Task: estimate the rev-vdW-DF2 result for the band of the C-H stretch of CH bonded to two C and Ru (5 modes per cell) at the reacting site before the step O-Ru(C5H5)* + HCOOH → O-Ru(O2CH)* + CpH (earlier: RuCp2 binds at O-H and loses Cp as CpH) on (101) surface of α-cristobalite SiO₂ with 4.9 Q³ silanols/nm² (lateral cell size 1.6 nm²) (remark: such values missed their lab check in r2SCAN+rVV10).
Answer: harmonic band position averaged over modes with intensities as weights 3124 1/cm